Simulation summary

AuGaBi2 (P3m1) by SCAN => electronic density of states near the Fermi level (within about 0.2 eV) 0.482 states/eV per atom
Ba2BiNbO6 (P4/mmm) by LDA => electronic density of states near the Fermi level (within about 0.2 eV) 0.113 states/eV per atom
GeSi3C4 (Pm) by PBE => electronic density of states near the Fermi level (within about 0.2 eV) 0.270 states/eV per atom
Hf3ZrN4 (C2/m), -3% biaxial strain in the (010) plane by PBE => electronic density of states near the Fermi level (within about 0.2 eV) 0.299 states/eV per atom, avg. in-plane stress (+ = tension) -16.85 GPa
Pt3Se2Te4 (Cm) by r²SCAN+D3(BJ) => electronic density of states near the Fermi level (within about 0.2 eV) 0.297 states/eV per atom
Mg5In (P-62m), +0.75% uniaxial strain along [0001] by SCAN (remark: doubtful) => electronic density of states near the Fermi level (within about 0.2 eV) 0.446 states/eV per atom
HfTa2NbN4 (P2/m) by LDA => electronic density of states near the Fermi level (within about 0.2 eV) 0.382 states/eV per atom
TaHf4C2N3 (R-3m) by TPSS => electronic density of states near the Fermi level (within about 0.2 eV) 0.282 states/eV per atom
NbRu2Al (P4/mmm) by r2SCAN => electronic density of states near the Fermi level (within about 0.2 eV) 0.281 states/eV per atom, mean magnitude of the group velocity on the Fermi surface 4.672 10⁵ m/s
NiCu2Hg (P4/mmm) by PBEsol => electronic density of states near the Fermi level (within about 0.2 eV) 0.310 states/eV per atom, mean magnitude of the group velocity on the Fermi surface 5.607 10⁵ m/s
Li3Au (Fm-3m) by PBE+SOC => electronic density of states near the Fermi level (within about 0.2 eV) 0.312 states/eV per atom, mean magnitude of the group velocity on the Fermi surface 7.159 10⁵ m/s
FeRhPtAl (Pmmm), +3% uniaxial strain along [010], other dimensions held by PBEsol => electronic density of states near the Fermi level (within about 0.2 eV) 0.823 states/eV per atom, mean magnitude of the group velocity on the Fermi surface 2.765 10⁵ m/s, spin polarisation in the vicinity of the Fermi level -75.21 %, highest spin moment of any atom 3.030 μB, uniaxial tensile stress (negative in compression) 8.444 GPa
Ni4SiGe3 (Pm), +1.5% uniaxial strain along [100] by LDA => electronic density of states near the Fermi level (within about 0.2 eV) 0.294 states/eV per atom
CaCu3Zn2 (Cmmm), -3% biaxial strain in the (010) plane, other dimensions held by PBE => electronic density of states near the Fermi level (within about 0.2 eV) 0.436 states/eV per atom
CsCl-type ZrRu by PBE => electronic density of states near the Fermi level (within about 0.2 eV) 0.318 states/eV per atom, mean magnitude of the group velocity on the Fermi surface 6.512 10⁵ m/s
WSnTe4 (P3m1) by LDA => electronic density of states near the Fermi level (within about 0.2 eV) 0.535 states/eV per atom
Ag2Cu2PF (P4mm), at 10 GPa by optB88-vdW => electronic density of states near the Fermi level (within about 0.2 eV) 0.219 states/eV per atom
Ti4CN3 (C2/m), +1.6% uniaxial strain along [100] by PBE => electronic density of states near the Fermi level (within about 0.2 eV) 0.359 states/eV per atom
ZrIr4Hg (F-43m) by r2SCAN => electronic density of states near the Fermi level (within about 0.2 eV) 0.838 states/eV per atom
CrPC (R-3m) by vdW-DF-cx => electronic density of states near the Fermi level (within about 0.2 eV) 0.675 states/eV per atom
VCo2Ge (Fm-3m), at 4 GPa by PBEsol => electronic density of states near the Fermi level (within about 0.2 eV) 1.241 states/eV per atom, mean magnitude of the group velocity on the Fermi surface 1.641 10⁵ m/s, spin polarisation in the vicinity of the Fermi level 15.16 %, highest spin moment of any atom 0.948 μB
V2GaN (P63/mmc), +2% uniaxial strain along [0001] by r²SCAN+rVV10 => electronic density of states near the Fermi level (within about 0.2 eV) 0.759 states/eV per atom
Ge2Ti2Te5 (P-3m1) by rev-vdW-DF2 => electronic density of states near the Fermi level (within about 0.2 eV) 0.721 states/eV per atom
Sn2SeTe3 (P3m1) by rev-vdW-DF2 => electronic density of states near the Fermi level (within about 0.2 eV) 0.564 states/eV per atom
TiSnSSe3, sheet, +3% uniaxial strain along a shortest lattice vector by LDA (VWN) => electronic density of states near the Fermi level (within about 0.2 eV) 0.274 states/eV per atom
GeSb2S4, sheet, on the lattice of GeSb2Se4 by LDA (remark: doubtful) => electronic density of states near the Fermi level (within about 0.2 eV) 0.149 states/eV per atom
NaBiRu2O6 (P4/mmm) by revPBE => electronic density of states near the Fermi level (within about 0.2 eV) 0.527 states/eV per atom
Mo3Fe3Sn2 (Amm2) by AM05 => electronic density of states near the Fermi level (within about 0.2 eV) 0.664 states/eV per atom, spin polarisation in the vicinity of the Fermi level -2.02 %, highest spin moment of any atom 2.286 μB
hafnium monocarbide (Fm-3m), on the lattice of TaC by revPBE => electronic density of states near the Fermi level (within about 0.2 eV) 0.138 states/eV per atom
Fe4GaAlB4 (Cmmm), spins ferromagnetic by SCAN => electronic density of states near the Fermi level (within about 0.2 eV) 0.165 states/eV per atom, spin polarisation in the vicinity of the Fermi level 39.28 %, highest spin moment of any atom 1.603 μB
Y2PtZn (P4/mmm), +0.5% biaxial strain in the (001) plane by BLYP => electronic density of states near the Fermi level (within about 0.2 eV) 0.616 states/eV per atom, mean magnitude of the group velocity on the Fermi surface 4.708 10⁵ m/s, ΔE vs. the undeformed cell 0.449 meV per atom, avg. in-plane stress (+ = tension) 0.676 GPa
InGaNAs (Pm), -1% uniaxial strain along [010] by PBEsol => electronic density of states near the Fermi level (within about 0.2 eV) 0.118 states/eV per atom, ΔE vs. the undeformed cell 0.646 meV per atom, uniaxial tensile stress (negative in compression) -1.035 GPa